| compound | symmetry | theory | remark | result |
|---|---|---|---|---|
| (101̄2)-oriented hexagonal As₃Ca₅ surface | P6₃/mcm | PET-MAD, on structures that it relaxed and DFT didn't | on (10−12), with the saddle 0.16 eV below the gas | energy barrier for dissociating gaseous NH₃ on the surface from a machine learning force field (MLFF), with structures optimised by the same model 0.00 eV |
| (110)-oriented orthorhombic Ba₄OZn surface | Cmcm | PET-MAD, on structures that it relaxed and DFT didn't | on (110), next to Ba | energy barrier for dissociating gaseous NH₃ on the surface from a machine learning force field (MLFF), with structures optimised by the same model 0.32 eV; MLIP activation barrier Ea for dissociation of adsorbed NH₃ at MLIP-optimized geometries 1.02 eV; MLIP transition-state energy for NH₃ dissociation on MLIP-relaxed structures 0.32 eV |